Formula, Space group, System, Method, Remark, Result, experiment
AuCo3Cu3Sc2, Cm, -, BEEF-vdW, -, calculated band gap 0.00 eV, -
CoGa3La3Sn2, P-62m, -, PET-OMat-S (machine-learned potential), without LO-TO splitting, highest zone-center phonon frequency 167 cm-1, -
La2LiO6Ta(11-20) surface, R-3, 8.5 Å thick layer, HISS+SOC, "doubtful: the cells may differ in a second way, such as a distortion that only some of them made, so their differences needn't come from the stated change", calculated band gap 5.78 eV, -
wolframite-type zinc tungstate, -, "Zn-site B, 1 in 4", vdW-DF-C09, doubtful, calculated widest gap near the Fermi level 2.067 eV, -
NiAs-type cobalt(II) sulfide(10-10) surface, P6_3/mmc, 14.3 Å thick layer, r²SCAN+rVV10, -, work function 5.33 eV, "CoS (P63/mmc): work function 4.21 eV (powder, UPS)"
Hf6NO, R-3, -, DFT-r2SCAN, -, lattice constant a 5.560 Å; lattice constant c 15.46 Å, -
Ag4AlAu, Cmmm, -, DFT-PBEsol, -, volume 16.4 Å³/atom, -
Au2C4GeHf8Si, Imm2, -, DFT-r2SCAN, -, density of states within about 0.4 eV of the Fermi level 0.421 states/eV per atom; energy of mixing from Hf4AuGeC2 and Hf4AuSiC2 in the P-6m2 structure 0.564 meV/atom, -